crystal; space group; system; theory; density of states within about 0.4 eV of the Fermi level [states/eV per atom]
orthorhombic Ca2Zn3Ga4Si (calcium zinc gallium silicide); C222, orthorhombic; Al incorporated on the Ga sublattice (site 3 of 3), site fraction 1/12; DFT (PBEsol); 0.254
tetragonal La5CSe4; I4, tetragonal; Te incorporated on the Se sublattice, site fraction 1/12; hybrid DFT (HSE06); 0.374
tetragonal Ba2Mg3AlGe4 (barium magnesium aluminum germanide); P-4m2, tetragonal; -; hybrid DFT (HSE06); 0.140
trigonal Ti2SiMoC4; P3m1, trigonal; -; MS-B86bl; 0.374